HRhS2 (Pmn2_1, orthorhombic), +2% biaxial strain in the (010) plane by HSE06+D3 → maximum first-shell Rh–neighbour separation r_max 2.416 angstrom, perpendicular strain ε_⊥ along the (010) normal -2.212 %